According to HSE06, a (001) slab of clinopyroxene CaZnGe2O6 in C2/c, no. 15 (7.9 Å film) has a mean nearest-neighbor separation of 1.814 angstrom, a distance between the top and bottom atomic planes of the slab of 6.721 angstrom and a min. internuclear distance of 1.696 angstrom. At the r2SCAN level, the (10-10) surface of Pt3Pd2Cu in P-3m1 (9.4 Å film) shows a mean nearest-neighbor separation of 2.649 angstrom, a distance between the top and bottom atomic planes of the slab of 8.451 angstrom and a min. internuclear distance of 2.558 angstrom. According to r2SCAN, a (001) slab of Pd5AuAl6 in P2/m, no. 10 (13.0 Å film) has a mean nearest-neighbor separation of 2.599 angstrom, a distance between the top and bottom atomic planes of the slab of 11.08 angstrom and a min. internuclear distance of 2.515 angstrom. At the HSE06 level, a (100) slab of Cs3Ag2Cl3Br2 in I4/mmm, no. 139 (10.2 Å film) shows a mean nearest-neighbor separation of 2.956 angstrom, a distance between the top and bottom atomic planes of the slab of 8.539 angstrom and a min. internuclear distance of 2.535 angstrom. At the HSE06 level, a (010) slab of diyttrium trisulfide (Y2S3) in Pnma, no. 62 (3.8 Å film) shows a mean nearest-neighbor separation of 2.603 angstrom, a distance between the top and bottom atomic planes of the slab of 3.074 angstrom and a min. internuclear distance of 2.569 angstrom. At the r2SCAN level, a (100) slab of W5Mo in C2/m, no. 12 (18.9 Å film) shows a mean nearest-neighbor separation of 2.701 angstrom, a distance between the top and bottom atomic planes of the slab of 17.18 angstrom and a min. internuclear distance of 2.592 angstrom. At the HSE06 level, a (010) slab of SrCa5O6 in C2/m, no. 12 (10.3 Å film) shows a mean nearest-neighbor separation of 2.284 angstrom, a distance between the top and bottom atomic planes of the slab of 8.386 angstrom and a min. internuclear distance of 2.247 angstrom. According to HSE06, a (11-20) slab of Zn4S3Te in R3m, no. 160 (3.9 Å film) has a mean nearest-neighbor separation of 2.301 angstrom, a distance between the top and bottom atomic planes of the slab of 3.005 angstrom and a min. internuclear distance of 2.255 angstrom. At the HSE06 level, the (100) surface of Mg2Cd3Te5 in Imm2 (4.6 Å film) shows a mean nearest-neighbor separation of 2.740 angstrom, a distance between the top and bottom atomic planes of the slab of 2.797 angstrom and a min. internuclear distance of 2.723 angstrom. At the r2SCAN level, a (001) slab of CaPtSi in P213, no. 198 (9.5 Å film) shows a mean nearest-neighbor separation of 2.544 angstrom, a distance between the top and bottom atomic planes of the slab of 8.426 angstrom and a min. internuclear distance of 2.272 angstrom. At the r2SCAN level, the (101) surface of YB4 in P4/mbm (3.5 Å film) shows a mean nearest-neighbor separation of 1.808 angstrom, a distance between the top and bottom atomic planes of the slab of 2.720 angstrom and a min. internuclear distance of 1.550 angstrom. According to r2SCAN, a (110) slab of Pt5Ge in C2/m, no. 12 (8.9 Å film) has a mean nearest-neighbor separation of 2.532 angstrom, a distance between the top and bottom atomic planes of the slab of 7.159 angstrom and a min. internuclear distance of 2.492 angstrom. At the r2SCAN level, a (100) slab of Al5P3As2 in C2, no. 5 (13.2 Å film) shows a mean nearest-neighbor separation of 2.372 angstrom, a distance between the top and bottom atomic planes of the slab of 12.56 angstrom and a min. internuclear distance of 2.314 angstrom. At the r2SCAN level, a (11-20) slab of TlCdAsBr6 in P312, no. 149 (3.5 Å film) shows a mean nearest-neighbor separation of 2.590 angstrom, a distance between the top and bottom atomic planes of the slab of 3.479 angstrom and a min. internuclear distance of 2.396 angstrom. At the r2SCAN level, a (001) slab of LaIn3Bi2 in C2/c, no. 15 (9.2 Å film) shows a mean nearest-neighbor separation of 3.104 angstrom, a distance between the top and bottom atomic planes of the slab of 7.319 angstrom and a min. internuclear distance of 2.950 angstrom. According to PBEsol, a (10-10) slab of Zr3C2N (about 8 Å thick ({211} on the underlying cubic axes), with O for the outermost C) has a mean nearest-neighbor separation of 2.175 angstrom, a vertical height h between the lowest and highest atoms of 7.138 angstrom and a distance from a substituted site to the nearest host atom in the film of 2.095 angstrom. At the PBEsol level, a (110) slab of ErZn2 in Imma, no. 74 (3.7 Å film) shows a mean nearest-neighbor separation of 2.670 angstrom, a distance between the top and bottom atomic planes of the slab of 2.903 angstrom and a min. internuclear distance of 2.578 angstrom. According to HSE06, a (110) slab of BaScCuTe3 in P21/m, no. 11 (7.6 Å film) has a mean nearest-neighbor separation of 2.805 angstrom, a distance between the top and bottom atomic planes of the slab of 7.275 angstrom and a min. internuclear distance of 2.550 angstrom. According to r2SCAN, a (110) slab of CaNbRh2 in P4/mmm, no. 123 (8.9 Å film) has a mean nearest-neighbor separation of 2.700 angstrom, a distance between the top and bottom atomic planes of the slab of 7.751 angstrom and a min. internuclear distance of 2.519 angstrom. According to r2SCAN, the (101) surface of PtGaSi in P4/nmm (10.1 Å film) has a mean nearest-neighbor separation of 2.478 angstrom, a distance between the top and bottom atomic planes of the slab of 8.345 angstrom and a min. internuclear distance of 2.418 angstrom. At the PBEsol level, a (110) film of InP (about 10 Å thick, with As for the outermost P) shows a mean nearest-neighbor separation of 2.540 angstrom, a vertical height h between the lowest and highest atoms of 9.028 angstrom and a distance from a substituted site to the nearest host atom in the film of 2.582 angstrom. At the rev-vdW-DF2 level, an isolated sheet of vanadium(IV) sulfide (VS2) in Cmce, no. 64 (4 layers) shows a mean nearest-neighbor separation of 2.348 angstrom, a vertical height h between the lowest and highest atoms of 20.72 angstrom and a mean interlayer spacing ⟨d⟩ of 5.913 angstrom. According to r2SCAN, a (100) slab of Fe2Pt4Ni3 in C2/m, no. 12 (7.8 Å film) has a mean nearest-neighbor separation of 2.499 angstrom, a distance between the top and bottom atomic planes of the slab of 6.311 angstrom and a min. internuclear distance of 2.419 angstrom. According to r2SCAN, the (110) surface of Pd5Sn in Cmme (4.5 Å film) has a mean nearest-neighbor separation of 2.747 angstrom, a distance between the top and bottom atomic planes of the slab of 2.341 angstrom and a min. internuclear distance of 2.714 angstrom. At the r2SCAN level, a (11-20) slab of HfZrN2 in P-6m2, no. 187 (9.4 Å film) shows a mean nearest-neighbor separation of 2.170 angstrom, a distance between the top and bottom atomic planes of the slab of 7.919 angstrom and a min. internuclear distance of 2.062 angstrom. At the PBEsol level, a (001) film of Ir2NiGe4 (about 11 Å thick (on the ordered crystal's own axes), with Pt for the outermost Ir) shows a mean nearest-neighbor separation of 2.378 angstrom, a vertical height h between the lowest and highest atoms of 8.665 angstrom and a distance from a substituted site to the nearest host atom in the film of 2.457 angstrom. At the r2SCAN level, a (010) slab of NbPtSi in Pnma, no. 62 (5.7 Å film) shows a mean nearest-neighbor separation of 2.481 angstrom, a distance between the top and bottom atomic planes of the slab of 4.136 angstrom and a min. internuclear distance of 2.390 angstrom. According to r2SCAN, the (11-20) surface of Si5C3 in P3m1 (4.8 Å film) has a mean nearest-neighbor separation of 1.817 angstrom, a distance between the top and bottom atomic planes of the slab of 4.014 angstrom and a min. internuclear distance of 1.759 angstrom. At the HSE06+D3 level, an isolated sheet of HfZrTiS6 in Cm, no. 8 (2 layers) shows a mean nearest-neighbor separation of 2.472 angstrom, a vertical height h between the lowest and highest atoms of 8.973 angstrom and a mean interlayer spacing ⟨d⟩ of 6.029 angstrom. At the r2SCAN level, a (100) slab of Au5Ag4 in I4/mmm, no. 139 (8.6 Å film) shows a mean nearest-neighbor separation of 2.820 angstrom, a distance between the top and bottom atomic planes of the slab of 7.266 angstrom and a min. internuclear distance of 2.792 angstrom. According to r2SCAN, a (001) slab of BaPt4Al4 in I4/m, no. 87 (9.2 Å film) has a mean nearest-neighbor separation of 2.543 angstrom, a distance between the top and bottom atomic planes of the slab of 6.973 angstrom and a min. internuclear distance of 2.412 angstrom. At the PBEsol level, a (11-20) film of BaLaPd2Ga2 (about 9 Å thick, with Pb for the outermost Ga) shows a mean nearest-neighbor separation of 2.761 angstrom, a vertical height h between the lowest and highest atoms of 8.038 angstrom and a distance from a substituted site to the nearest host atom in the film of 2.745 angstrom.